SiHI2(a) → SiI2(a) + H(a) on the Si-terminated (112) face of the tetragonal polymorph of MoSi2 | harmonic transition-state theory on optB88-vdW//rev-vdW-DF2 (remark: the same calculation in rev-vdW-DF2 missed its lab check on barriers) | 200 °C forward rate constant, log10(k/s⁻¹): 6.6 | 300 °C forward rate constant, log10(k/s⁻¹): 7.6 | 400 °C forward rate constant, log10(k/s⁻¹): 8.3
alpha-Si3N4 (space group P31c), Pd on Si's site, on the 6c site with 4 N neighbours at a mean 1.74 Å | DD-RSH-CAM | nearest-neighbour Pd–N distance, charge state -1: 1.97 Å | displacement of Pd from the lattice site in charge state -1: 0.16 Å | nearest-neighbour Pd–N distance, charge state -2: 2.04 Å | displacement of Pd from the lattice site in charge state -2: 0.24 Å | nearest-neighbour Pd–N distance, charge state -3: 2.05 Å | displacement of Pd from the lattice site in charge state -3: 0.38 Å